Computed values

A two-dimensional (2D) nanosheet of Bi4AsTe4Cl (space group C2/m, No. 12) (2-layer-thick film) was studied in RPBE+D3, where its electron affinity equals 4.55 eV. Within PBE0@PBE, PbCdS2(10-10) (space group R-3m, No. 166) (thickness t = 4.6 Å) is found to have an electron affinity of 3.24 eV. A two-dimensional (2D) nanosheet of ordered HfS1.25Se0.75 (space group Cm, No. 8) (2-layer-thick film) was studied in r2SCAN+D3(BJ), where its electron affinity equals 5.06 eV. A two-dimensional (2D) nanosheet of rhombohedral molybdenum disulphide (1L) was studied in LDA, where its electron affinity equals 4.22 eV. In the lab, MoS2 (P63/mmc) shows an electron affinity of 4 eV. The (11-20) surface of In2Ga2AlSb5 (space group R3m) (6.8 Å film) was studied in BLYP, where its electron affinity equals 3.98 eV. Within HSE06@PBE, GeSi2(010) (space group Imm2, No. 44) (H-terminated 11.7 Å slab) is found to have an electron affinity of 3.30 eV. ordered Si0.5Ge0.5(11-20) (space group R-3m, No. 166) (H-terminated 5.9 Å slab) was studied in HSE06@PBE, where its electron affinity equals 2.96 eV. A two-dimensional (2D) nanosheet of ordered In0.5Ga0.5Se (space group P63mc, No. 186) (3-layer-thick film) was studied in r2SCAN+D3(BJ) (remark: doubtful), where its electron affinity equals 4.87 eV. Within PBE+rVV10L, a two-dimensional (2D) nanosheet of germanium phosphide (space group C2/m, No. 12) (1L) (remark: doubtful: the result may owe much to the strain of another method's geometry) is found to have an electron affinity of 4.15 eV. Within vdW-DF, the (110) surface of Cd2V2O7 (space group C2/m) (5.5 Å film) is found to have an electron affinity of 4.71 eV. A two-dimensional (2D) nanosheet of ordered InSe0.5S0.5 (space group R3m, No. 160) (4-layer-thick film) was studied in r2SCAN+rVV10 (remark: doubtful), where its electron affinity equals 5.01 eV. Within PBE+D3, Sn2SiGe3(11-20) (space group P3m1, No. 156) (H-terminated 4.2 Å slab) is found to have an electron affinity of 2.85 eV. t-hafnia(100) (thickness t = 3.6 Å) was studied in rev-vdW-DF2, where its electron affinity equals 2.63 eV. Measurements on HfO2 (phase not stated) find an electron affinity of 2.5 eV. A two-dimensional (2D) nanosheet of In3Se2S was studied in LDA, where its electron affinity equals 4.40 eV. CsCd4As3(11-20) (space group R-3m, No. 166) (thickness t = 9.0 Å) was studied in PBEsol, where its electron affinity equals 3.78 eV. Within HSE06@PBE, M'-yttrium tantalate(010) (thickness t = 16.6 Å) is found to have an electron affinity of 2.81 eV. ordered Sn0.5Si0.5O2(010) (space group Cmmm, No. 65) (thickness t = 6.5 Å) was studied in PBE+D3(BJ), where its electron affinity equals 5.86 eV. Within PBE+D3(BJ), a two-dimensional (2D) nanosheet of ordered W0.5Mo0.5S2 (space group Cm, No. 8) (1L) is found to have an electron affinity of 4.03 eV. ordered Cd0.6Hg0.2Zn0.2Te(010) (space group Cm, No. 8) (thickness t = 6.8 Å) was studied in HSE06@PBE, where its electron affinity equals 3.49 eV. Within PBE, GeSi5(11-20) (space group P3m1, No. 156) (H-terminated 5.9 Å slab) is found to have an electron affinity of 3.33 eV. The point defect v_Te (q = 0) (next to 3 Sb) in a sheet of BiSbSeTe2 (calculated in a cell of 35 atoms) was studied in PBE, where its electron affinity equals 4.26 eV. Within PBE, the (110) surface of KTlI2 (space group P4/mmm) (12.2 Å film) is found to have an electron affinity of 2.65 eV. TaVO5(010) (space group P21/m, No. 11) (thickness t = 5.6 Å) was studied in r2SCANh, where its electron affinity equals 4.50 eV. Within TPSS, the (111) surface of K2S (space group Fm-3m) (4.2 Å film) is found to have an electron affinity of 1.02 eV. Within LDA, a two-dimensional (2D) nanosheet of ordered W0.5Mo0.5SSe (space group Cm, No. 8) (2-layer-thick film) (remark: doubtful) is found to have an electron affinity of 4.16 eV. cubic potassium fluorosilicate(110) (thickness t = 5.7 Å) was studied in r2SCAN, where its electron affinity equals 0.81 eV. Cd2Hg3ZnTe6(010) (space group Cm, No. 8) (thickness t = 13.5 Å) was studied in LDA, where its electron affinity equals 4.36 eV. theta-aluminum oxide(100) (thickness t = 17.2 Å) was studied in WC, where its electron affinity equals 2.71 eV. Measurements on Al2O3 (phase not stated) find an electron affinity of 1 eV. aluminum antimonide(110) (thickness t = 17.6 Å) was studied in LDA, where its electron affinity equals 4.34 eV. Experiment gives it an electron affinity of 3.65 eV (single crystal, (110) face, photoelectric threshold minus gap). The (110) surface of chalcopyrite AgGaS2 (space group I-42d) (8.2 Å film) was studied in r2SCAN+D4, where its electron affinity equals 4.04 eV. The (100) surface of rutile SnO2 (space group P42/mnm) (7.2 Å film) was studied in RPBE+D3, where its electron affinity equals 6.31 eV. In the lab, SnO2 (P42/mnm) shows an electron affinity of 4.8 eV. Within PBEsol, beta-silicon nitride(0001) (space group P63/m, No. 176) (thickness t = 4.4 Å) is found to have an electron affinity of 4.62 eV. In the lab, Si3N4 (amorphous) shows an electron affinity of 2 eV.